First-principles data

monoclinic hafnium dioxide, As incorporated on the O sublattice (As_O), charge +1, on the O site with 3 Hf at 2.04 to 2.14 Å, atom: Hf with 6 O at 2.08 to 2.23 Å and 1 As at 2.50 Å, 2.4 Å from the defect by PBEsol ΔSCF on r²SCAN geometries (remark: such values missed their lab check, which had only other elements; the frozen core may make Hf's shifts 10 to 20% too large; less sure, as charge may have moved towards the hole) → Hf 4f XPS chemical shift relative to the defect-free host -0.30 eV
hafnon (hafnium(IV) silicate), N incorporated on the O sublattice (N_O), charge -1, atom: Hf with 1 N at 2.02 Å and 7 O at 2.13 to 2.33 Å, 2.0 Å from the defect by HSE06 ΔSCF on r²SCAN geometries (remark: such values missed their lab check, which had only other elements; the frozen core may make Hf's shifts 10 to 20% too large) → Hf 4f XPS chemical shift relative to the defect-free host -1.11 eV
monoclinic HfO2(010) slab contacted on both sides by TiN(001), with a surplus of 3.7 O atoms nm⁻², Hf atom (bonded to 5 O at 1.94 to 2.14 Å; 2.0 Å from the defect's centre; 3.2 Å into the monoclinic HfO2(010) from the electrode's outer plane) at an O vacancy (2.0 Å into the monoclinic HfO2(010) from the electrode's outer plane) in a stack by PBEsol ΔSCF on r²SCAN geometries (remark: atoms' shifts narrowly missed their lab check; one small model of the interface; includes a wider rearrangement of the stack; atoms move off their sites; the defect has rebonded away from its first site; the shift's zero is unsure by a few tenths of an eV; the frozen core made Hf's shifts 21% too large in test molecules) → Hf 4f core-level shift relative to the mean binding energy 3 to 5.5 Å from the metal in defect-free monoclinic HfO2(010) -0.17 eV, initial-state term of ΔEB(Hf 4f) relative to the mean EB at 3–5.5 Å from the metal in defect-free monoclinic HfO2(010) -0.17 eV, core-hole screening contribution to the Hf 4f BE shift, referenced to the average over sites 3–5.5 Å from the metal in defect-free m-HfO2(010) 0.00 eV